Simulation summary

| compound | case | theory | remark | initial-state O 1s core-level shift (CLS) from the mean O binding energy in the defect-free film [eV] | initial-state O 1s core-level binding energy shift relative to the same atom in the defect-free structure [eV] |
|---|---|---|---|---|---|
| InGaZnO4 (amorphous) | O atom (bonded to 1 Ga and 3 Zn; 3.41 Å from the defect) at interstitial H (charge +1; as a hydroxyl; nearest metals Zn at 2.3 Å, Ga at 2.4 Å, Zn at 2.8 Å, In at 3.0 Å and Ga at 3.1 Å) | r2SCAN | not checked against measurements; a learned potential made the glass; the structure isn't a minimum in HSE06; includes a lasting rearrangement of the glass; without the cell's charged background, about 0.2 eV higher per unit of positive charge; with the core hole its sign may differ | 0.38 | 0.13 |